First-principles data

non-defect Si-O bond near the interface of a-InGaZnO4 covered by a-SiO2, 0.4 Å into the amorphous InGaZnO4 from interface 1, total charge 0, reaction: among the atoms of Si-O + a free H atom, a step that breaks In-O, In-O and Zn-O and forms In-O, Zn-O, Zn-O and O-H
functional: HISS
remark: one path at one site in one model; a more direct path may be much lower; not checked against measurements
forward barrier: 0.32 eV